Computed values

r²SCAN+rVV10 predicts that the reaction O-H* + Ru(PhEt)(Et-chd) → O-Ru(PhEt)(Et-chd·H)* (Ru(PhEt)(Et-chd) = (1-ethyl-1,4-cyclohexadiene)(ethylbenzene)ruthenium) at a full inhibitor layer of acetic acid (bound by AcOH + OH* → C2H3O2* + H2O; 0.7 per nm²) on methylated a-SiO2 (SiOCH model) with 2.8 Si-CH3 and 1.4 OH per nm² (lateral cell area: 1.45 nm²) (remark: one patch of a glass that a learned potential made; the slab may have a lower form) has a Bader charge on the reacting O atom in the transition state of -1.57 e, a Bader charge on the reacting H atom in the transition state of 0.17 e, a Bader charge on the reacting Ru atom in the transition state of 0.81 e and a Bader charge on the reacting C atom in the transition state of -0.11 e.
r²SCAN+rVV10 gives the reaction Ta(NMe2)5 → Ta(NMe2)4* + NMe2* (Ta(NMe2)5 = pentakis(dimethylamido)tantalum) on OH-terminated amorphous Al2O3 (7.2 OH nm⁻²) (lateral cell area: 1.11 nm²) (remark: crowded by its periodic images; one patch of a glass that a learned potential made; other bonds change too; the slab has a lower form) a Bader charge on the reacting O atom in the transition state of -1.59 e, a Bader charge on the reacting Al atom in the transition state of 2.57 e, a Bader charge on the reacting Ta atom in the transition state of 2.72 e and a Bader charge on the reacting N atom in the transition state of -1.40 e.